compound, theory, remark, result
SrCN2(01-12) [R-3m] grown on GaAs(110) [F-43m], r2SCAN+rVV10, -, W_sep 0.863 J/m2; minimum interfacial distance 2.19 Å; interface dipole -2.79 eV
ScSe(100) [Fm-3m] grown on Ag2ZnSnS4(001) [I-42m], r2SCAN+rVV10, this method failed a lab check: work of separation, W_sep 1.23 J/m2
F-43m HfPdSn(110) on C2/m BaBiO3(111), r2SCAN+rVV10, -, W_sep 3.51 J/m2; minimum interfacial distance 1.95 Å; interface dipole 0.101 eV
Fm-3m Al(111) on Pm-3n Nb3Au(111), r2SCAN+rVV10, -, W_sep 3.71 J/m2; minimum interfacial distance 2.66 Å; Φ(Al) − Φ(Nb3Au) 0.0727 eV
Bi4Te3(10-14) [R-3m] grown on ZnCO3(10-14) [R-3c], r2SCAN+rVV10, -, W_sep 0.339 J/m2; minimum interfacial distance 2.73 Å; interface dipole -0.569 eV
Ni2In3(0001) [P-3m1] grown on Al4C3(0001) [R-3m], r2SCAN+rVV10, this method failed a lab check: work of separation, W_sep 0.700 J/m2
Fm-3m Pt(100) on Pmc21 AlGaN2(010) [wurtzite (10-10)], r2SCAN+rVV10, this method failed a lab check: work of separation, W_sep 3.00 J/m2
LaPt2(110) [Fd-3m] grown on TaN(100) [Fm-3m], r2SCAN+rVV10, -, W_sep 2.12 J/m2; minimum interfacial distance 2.46 Å; Φ(LaPt2) − Φ(TaN) 0.237 eV
CrO2(101) [P4_2/mnm] grown on Ru(10-10) [P6_3/mmc], r2SCAN+rVV10, -, W_sep 3.11 J/m2; minimum interfacial distance 1.90 Å; Φ(CrO2) − Φ(Ru) 1.20 eV
Ia-3 Sc2O3(110) on Pm-3m CsPbBr3(110), r2SCAN+rVV10, -, W_sep 0.687 J/m2; minimum interfacial distance 2.20 Å; interface dipole -0.979 eV
"Fm-3m Ca(111) on Pmc21 AlGaN2(010) [wurtzite (10-10)], fit 2", r2SCAN+rVV10, this method failed a lab check: work of separation, W_sep 2.10 J/m2
CaZrO3(001) [Pnma] grown on BAs(110) [F-43m], r2SCAN+rVV10, -, W_sep 1.57 J/m2; minimum interfacial distance 1.45 Å; interface dipole -2.94 eV
bilayer Nb2PtS6, r2SCAN+rVV10, this method failed a lab check: work of separation, work of separation W_sep 0.351 J/m2
FeGa3(001) [P4_2/mnm] grown on YCuO2(11-22) [P6_3/mmc], r2SCAN+rVV10, -, W_sep 1.94 J/m2; minimum interfacial distance 1.86 Å; interface dipole 0.378 eV
CaWO4(001) [I4_1/a] grown on C(100) [Fd-3m], r2SCAN+rVV10, -, W_sep 1.41 J/m2; minimum interfacial distance 1.43 Å; interface dipole -1.59 eV
B13C2(0001) [R-3m] grown on TaO2(100) [P4_2/mnm], r2SCAN+rVV10, -, W_sep 3.30 J/m2; minimum interfacial distance 1.43 Å; Φ(B13C2) − Φ(TaO2) 0.921 eV
"PrHg(110) [Pm-3m] grown on Cu(111) [Fm-3m], fit 2", r2SCAN+rVV10, -, W_sep 2.47 J/m2; minimum interfacial distance 2.68 Å; Φ(PrHg) − Φ(Cu) -1.61 eV
TiN(100) [Fm-3m] grown on KNbO3(010) [Amm2], r2SCAN+rVV10, this method failed a lab check: work of separation, W_sep 1.08 J/m2
Pm-3m ScAl3(110) on Pm-3m NiAl(110), r2SCAN+rVV10, -, W_sep 3.14 J/m2; minimum interfacial distance 2.40 Å; Φ(ScAl3) − Φ(NiAl) -0.775 eV
In(001) [I4/mmm] grown on ThP(100) [Fm-3m], r2SCAN+rVV10, -, W_sep 1.14 J/m2; minimum interfacial distance 3.36 Å; Φ(In) − Φ(ThP) 1.22 eV
P-3m1 SrMg2Sb2(10-11) on P-3m1 CaMg2Bi2(10-11), r2SCAN+rVV10, -, W_sep 1.06 J/m2; minimum interfacial distance 2.85 Å; interface dipole -0.334 eV
LaMg(100) [Pm-3m] grown on BaTiO3(100) [P4mm], r2SCAN+rVV10, this method failed a lab check: work of separation, W_sep 3.52 J/m2
Ta2O5(111) [C2/c] grown on BaGeF6(10-10) [R-3m], r2SCAN+rVV10, -, W_sep 0.728 J/m2; minimum interfacial distance 2.26 Å; interface dipole 0.719 eV
R-3m Sr2NI(11-20) on Pm-3m SrTiO3(100), r2SCAN+rVV10, -, W_sep 1.70 J/m2; minimum interfacial distance 1.76 Å; interface dipole -1.27 eV